Computed values

| Crystal | System | Method | Remark | Result |
|---|---|---|---|---|
| clean Ge(111)-(2×2) with adatoms | reaction SbH3(g) → SbH2* + H* (dissociative adsorption; SbH2 goes to the Ge adatom and H to the Ge rest atom) at an adatom and the nearest rest atom (bare Ge and bare Ge), 1.66 nm² simulation cell | HSE06-D3(BJ)//r²SCAN+rVV10 | r2SCAN+rVV10 missed its lab check on barriers; a barrierless path may exist; a lower path may exist | activation barrier from the adsorbed state 0.34 eV; E_TS − E(separated reactants) -0.16 eV; activation energy for the back reaction 1.33 eV; overall kinetic barrier (largest cumulative energy climb between any state and a later one) 0.34 eV |
| α-cristobalite SiO2(101) with 4.9 single silanols per nm² | etch step (*O)2SiF2 + HCOOH(g) → (*O)SiF2(OCHO) + *OH (HCOOH breaking the Si-O back bond; once the site has reacted with 1 HF), 1.63 nm² cell | HSE06-D3(BJ)//r²SCAN+rVV10 with a CCSD(T) cluster correction | r2SCAN+rVV10 missed its lab check on barriers; a higher saddle may lie on the way | energy barrier from the adsorbed reactants to the transition state 1.01 eV; energy of the transition state with respect to the infinitely separated reactants 0.37 eV; energy barrier for the reverse reaction 0.23 eV |
| clean Si(111)-2×2 with adatoms | reaction SiCl4(g) → SiCl3* + Cl* (dissociative adsorption; SiCl3 goes to the Si rest atom and Cl to the Si adatom) at an adatom and the nearest rest atom (bare Si and bare Si), computational cell spanning 1.54 nm^2 | HSE06-D3(BJ)//r²SCAN+rVV10 | r2SCAN+rVV10 missed its lab check on barriers; the saddle may be that of another motion | E_a as the largest rise from a minimum to a saddle point 0.30 eV; barrier height measured from the separated reactants -0.38 eV; barrier of the reverse reaction (largest minimum-to-saddle energy rise) 2.35 eV; overall kinetic barrier (largest E_later − E_earlier over all pairs of states) 0.30 eV |
| β-Si₃N₄(0001) with a mixed termination of 6.0 NH₂ nm⁻² and 6.0 NH nm⁻² | etch step (*N)2(*NH)Si(OCH3) + HF(g) + H2O(g) → (*N)2(*NH)SiF + CH3OH(g) + H2O(g) (HF replacing OCH3, with H2O as the proton's relay), lateral cell size: 1.50 nm² | RPBE//r²SCAN+rVV10 | r2SCAN+rVV10 missed its lab check on barriers; a lower path may exist; a proton is already shared or passed in the adsorbed state | energy barrier from the adsorbed reactants to the transition state 2.09 eV |